DFT results

When O12SbSe4V (space group P2_1/c) is calculated with DFT (r2SCAN), the nearest neighbours (Se–O) is 1.66 Å, the nearest neighbours (Sb–O) is 1.97 Å and the nearest neighbours (V–O) is 1.99 Å.